* O vacancy near the amorphous Al₂O₃/amorphous InGaZn₄O₇ interface, z = 4.1 Å into a-Al₂O₃ (z = 0 at interface 1), bonding neighbors: 3 Al: HISS (remark: one site in one model; one charge is only metastable; not converged with the cell's size; the same calculation in HSE06 missed its lab check) Et − Ev (+1/0), a-InGaZn₄O₇ 3.53 eV
* near-interface O vacancy with added NH, for a-HfO₂ on a-InGaZn₄O₇, 0.6 angstroms inside the InGaZn₄O₇ (amorphous) from interface 1: r2SCAN (remark: one site in one model; a metastable level in HSE06; the glass itself may hold the carrier; the passivant doesn't stay bonded at the defect; includes a wider rearrangement of the stack; the same calculation in HSE06 missed its lab check) Et − Ev (+4/+3), a-InGaZn₄O₇ 0.41 eV